DFT results

Task: estimate the LAK on r²SCAN geometries result for GaSb:S (F-43m, [S] = 1.1×10²¹ cm⁻³, 6.25% of the Sb sublattice) (neutral dopants in a periodic supercell, lattice constants fixed at the undoped r2SCAN+rVV10 values, without SOC) (remark: not checked against measurements).
Answer: L-valley energy relative to the conduction band minimum in the undoped host 0.132 eV, doping-induced change in the conduction valley offset EL − Ec 0.315 eV, energy of the Δ valley (0.81 of the way from Γ to X) above the conduction band minimum in the undoped host 0.467 eV and doping-induced change in the Δ-valley energy (k = 0.81 ΓX) relative to the conduction band edge 0.326 eV